Calculated properties

RPBE predicts that Re at the Cu(111)/3C-SiC(111) coincidence interface with Si-terminated SiC (one solute atom per 0.72 nm², with SiC strained -1.4% and -1.4% to fit a 13:9 surface-cell match at 13.9° rotation) (remark: the same calculation in r2SCAN missed its lab check; an idealized interface, with no sites tried inside the SiC; the conductor would break within itself first; includes a transfer of charge that parted faces wouldn't have) has a Rice-Wang change in work of separation per solute atom, solute on the SiC fracture surface (negative if embrittling) of 0.84 eV. DFT (r2SCAN) predicts that P at the Σ27 (115)[1-10] symmetric tilt grain boundary in fcc Cu (one solute atom per 1.00 nm²) (remark: only its sign was checked against measurements) has a Rice-Wang change in cleavage work per impurity atom (negative when embrittling), impurity left in place on cleavage of -0.69 eV and a work of separation with solute minus that without, per area (solute not moved to another surface site after cleavage) of -0.11 J m-2. DFT (PBEsol) gives P-for-Al substitution at the CSL interface of Al3Sc(111) and Ti-terminated TiN(111) (one solute atom per 0.87 nm², with TiN strained -3.4% and -3.4% to fit a 1:4 surface-cell match at 0° rotation) (remark: the same calculation in r2SCAN missed its lab check; an idealized interface, with no sites tried inside the TiN; the conductor would break within itself first) a Rice-Wang change in work of separation per solute atom, solute on the TiN fracture surface (negative if embrittling) of -0.34 eV. DFT (r2SCAN) predicts that Li at the Cu(111)/TiN(111) coincidence interface with N-terminated TiN (one solute atom per 0.66 nm², with TiN strained -2.4% and -2.4% to fit a 4:3 surface-cell match at 30° rotation) (remark: this method missed its lab check; an idealized interface, with no sites tried inside the TiN) has a Rice-Wang change in work of separation per solute atom, solute on the TiN fracture surface (negative if embrittling) of -1.92 eV and a change in work of separation per unit area, solute on the TiN fracture surface of -0.46 J m-2. DFT (r2SCAN) predicts that Cr-doped Σ13 (431)[-111] symmetric tilt grain boundary in bcc Mo (Γ = 1/1.01 atoms/nm²) (remark: only its sign was checked against measurements) has an effect of solute on work of separation, per solute atom, Rice-Wang (positive = cohesion-enhancing, negative = embrittling), ground-state solute site on either fracture surface of -0.08 eV and a W_sep(segregated) − W_sep(clean), solute at the lowest-energy site on either fracture surface of -0.01 J m-2. RPBE predicts that Sn-doped Σ9 (114)[1-10] symmetric tilt grain boundary of fcc Rh (Γ = 1/1.23 atoms/nm²) (remark: only its sign in r2SCAN was checked against measurements; the fracture surfaces are metastable) has a Rice-Wang change in cleavage work per impurity atom (negative when embrittling), impurity left in place on cleavage of -0.23 eV. RPBE predicts that Mn substituting for Co at the Σ3 (112)[1-10] symmetric tilt boundary in fluorite CoSi2 (Γ = 1/1.04 atoms/nm²) (remark: not checked against measurements; the fracture surfaces are metastable) has an effect of solute on work of separation, per solute atom, Rice-Wang (positive = cohesion-enhancing, negative = embrittling), ground-state solute site on either fracture surface of -0.69 eV. DFT (PBEsol) predicts that interfacial Zr at coincident Ru(0001)/3C-SiC(111) (Si-terminated) (one solute atom per 0.76 nm², with SiC strained 1.4% and 1.4% to fit a 4:3 surface-cell match at 30° rotation) (remark: the same calculation in r2SCAN missed its lab check; an idealized interface, with no sites tried inside the SiC; a lower, rearranged form on a fracture surface isn't counted; includes a transfer of charge that parted faces wouldn't have) has a Rice-Wang change in work of separation per solute atom, solute on the SiC fracture surface (negative if embrittling) of 1.46 eV.